formula  symmetry  system  functional  result
Zr4Ag4Si3Ge5  I4mm  -  PET-OMAD-S (machine-learned potential)  volume 17 Å³ per atom
Au₈Ag  -  (110) slab, film thickness ~12 Å, {100}-oriented with respect to the parent cubic axes, Pt in place of the outermost Au  HSE  density of states within about 0.2 eV of the Fermi level 0.363 states/eV per atom
tetragonal ordered Sr₀.₅Ca₀.₅Si₂  I4̄m2  (100) facet, 6.5 Å thick film  r²SCAN  mean distance to the nearest neighbour 2.572 Å; distance between the film's outermost nuclei 4.399 Å; shortest distance between two atoms 2.307 Å
rhombohedral ordered Hf₀.₅Ti₀.₅VN₂  R3m  (112̄0) facet, 6.0 Å thick film  HSE  work function 3.2 eV